Simulation summary

[rev-vdW-DF2] splitting of surface-bound SiH₃N(CH₃)₂ into adsorbed SiH₂N(CH₃)₂ and one hydrogen adatom on the silicon-terminated (111) face of CoSi₂ precovered with 5.4 cobalt atoms per square nanometer, 1.12 nm² cell (remark: this method missed its lab check on clean surfaces' barriers; the clean surface was searched harder than the layer; no saddle was found on the path; it binds differently on the clean surface; the clean surface's value is doubtful): coverage-induced shift of the proposed path's energy maximum (vs. clean surface, gas-phase reference) = -2.39 eV